bare GaN(10-10), etch step CH2F2(g) → CH2F (on 1 N) + F (on 1 Ga) (CH2F2 breaking its C-F bond), 0.99 nm² cell; r²SCAN+rVV10 (remark: charges from the smooth valence density); q_Bader(reacting Ga) at the TS: 1.72 e; q_Bader(reacting N) at the TS: -1.50 e; q_Bader(reacting C) at the TS: 0.74 e; q_Bader(reacting F) at the TS: -0.70 e